Simulation summary

According to PBEsol, the (110) surface of half-Heusler NiMnSb [F-43m] (8.2 Å film) has an electron work function of 4.42 eV.
At the PBE level, ordered Hf0.5Zr0.5N(010) [#12] (4.8 Å thick film) shows an electron work function of 3.71 eV.
According to PBEsol, Al substituting for Si (next to 4 Ge) in Si3CGe2 [#119] (doped with 6.67% aluminum) has an a of 3.604 angstrom, a c-axis length of 15.89 angstrom, an average nearest-neighbor distance at the 4-coordinate dopant site of 2.373 angstrom and a ΔV_atom/V_atom of 0.528 %.
According to PBE, Li4Zn3CdAs4 [#215] has a bulk modulus K of 53 GPa.
At the HSE06@PBE level, neutral antisite Zn on the Mg sublattice (site 2 of 2) in ordered Mg0.75Zn0.25O [#65] (supercell of 32 atoms) shows a calculated largest spacing between adjacent energy levels near the Fermi level of 5.077 eV and a calculated E_gap (HOMO-LUMO) of 5.077 eV.
At the PBEsol level, Ag2CuAl2(010) [#71] (7.8 Å thick film) shows a surface energy per unit area of 1.44 J/m2.
At the PET-MAD-S 1.6 (machine-learned potential) level, ordered NbW0.5Mo0.5 [#65] (remark: without LO-TO splitting) shows a highest optical phonon frequency at Γ of 203 cm-1.
At the LDA level, C substituting for N (site 3 of 16) in ordered Si2.25Ge0.75N4 [#1] (1/16 substitution) shows an energy of substitution of 4.20 eV.
At the MACE-MPA-0 (machine-learned potential) level, K2ZnCdO3 [P21] shows a polycrystalline shear modulus in the Voigt-Reuss-Hill approximation of 23.77 GPa, a Young's modulus E in the Hill approximation of 62.15 GPa, a maximum phonon frequency at Γ (simulation cell) of 517.6 cm-1, a mixing enthalpy with respect to P21/c K2Cd2O3 and P21/c K2Zn2O3 of -1.738 meV per atom, an isotropic Poisson ratio (VRH) of 0.308 and a polycrystalline longitudinal sound velocity of 4.550 km s⁻¹.
At the WC level, Ag substituting for Pt (next to 2 Au and 10 Pt) in Pt3Au [#65] (doped with 4.17% silver) shows a DOS within ~0.4 eV of EF of 1.034 states/eV per atom.
At the PBEsol level, CaMgTe2(11-20) [#156] (9.5 Å thick film) shows an E_vac − E_CBM of 2.96 eV.
At the PBE level, Ge substituting for Si in orthorhombic nickel monosilicide [#62] (1/16 substitution) shows an energy of substitution of 0.49 eV.
According to PBEsol, L12 Ni3Fe [Pm-3m] has a DOS within ~0.2 eV of EF of 0.757 states/eV per atom, an average vF of 2.875 10⁵ m/s, a spin polarization near the Fermi level of -58.88 % and a maximum local spin moment of 2.828 μB. As measured, it has an ordered moment of 3.1 μB (single crystal, for Fe, 300 K, atomically ordered, neutron scattering).
According to PBE, Hf4SnGeSi2O16 [#115] has a ρ of 7.136 g/cm3, a nearest-neighbor distance averaged over all atoms of 1.809 angstrom, an a of 6.706 angstrom, a c-axis length of 6.300 angstrom, an average bond length from Sn to its 4 closest atoms of 1.926 angstrom and an average bond length from Ge to its 4 closest atoms of 1.758 angstrom.
According to MACE-MPA-0 (machine-learned potential), Cs2CoS2 [#72] (remark: doubtful: it relaxed to a cell whose proportions differ from the given one's by over 8%) has a ΔEf of -0.77 eV/atom.
According to r2SCAN, MgAlB4(100) [#71] (9.1 Å thick film) has a surface energy per unit area of 2.67 J/m2.
According to rSCAN, the neutral O vacancy in iron sesquioxide [#167] (O-rich environment, 40 atoms per supercell) (remark: doubtful: it includes the strain energy of another functional's geometry) has a defect formation energy of 4.10 eV.
According to WC, ordered Si0.5Ge0.5(0001) [#166] (12.8-Å-thick slab passivated with hydrogen) has a VBM depth below vacuum of 4.51 eV.
According to PBEsol, a neutral Ge interstitial in SnGe3 [P-4m2] (32-atom cell, Ge-rich) has a defect formation energy of 2.46 eV.
According to SCAN, Cd3Zn2S3Se2 [#160] (remark: doubtful: it includes the strain energy of another functional's geometry) has a ΔEf of -0.78 eV/atom.
At the optB88-vdW level, the neutral W vacancy (next to 2 Se and 4 Te) in WMoSe3Te [#44] (24-site supercell, all Δμ = 0 relative to the elemental phases) (remark: doubtful: it includes the strain energy of another functional's geometry) shows a defect formation energy of 2.29 eV.
At the PBEsol level, Ge2Bi2S2Te3 [#8] shows a volume of 28.4 Å3/atom.
According to PBEsol, Cs2NbSbO6 [Fm-3m] has a ΔEf of -1.93 eV/atom.
At the PBE level, zinc-blende aluminum monophosphide(110) (5.8 Å thick film) shows a calculated minimum direct band gap of 0.558 eV. As measured, bulk AlP (F-43m) has a smallest direct gap of 3.6 eV (298 K).
According to PBEsol, Li2AlInW4O16 [#5] (remark: doubtful: it includes the strain energy of another functional's geometry) has a ΔEf of -2.25 eV/atom.
At the PBEsol level, HfVTi2Si8 [#8] shows a ΔEf of -0.58 eV/atom.
At the HSE06@PBE level, the (010) surface of InGaPAs [Cm] (8.2 Å film) shows an E_vac − E_CBM of 3.66 eV.
At the PBE+D3(BJ) level, the neutral Sb vacancy (site 2 of 2) in Bi2Sb2Se3Te3 [#8] (30-site supercell, all Δμ = 0 relative to the elemental phases) shows a defect formation energy of 2.26 eV.
According to PBE, a (001)-oriented film of nickel monohydride (approx. thickness 7 Å, Li instead of the outermost Ni) has a DOS within ~0.2 eV of EF of 0.299 states/eV per atom.
According to PBE, ordered InAs0.25P0.75 [#8] has a ΔEf of -0.25 eV/atom.
According to SevenNet-l3i5 (machine-learned potential), CoZnTe2(10-10) [#164] (3.6 Å thick film) has a surface energy per unit area of 0.40 J/m2.
According to PBEsol, a sheet of Sc2Sb2S3Te3 (remark: doubtful) has an E_vac − E_CBM of 4.85 eV.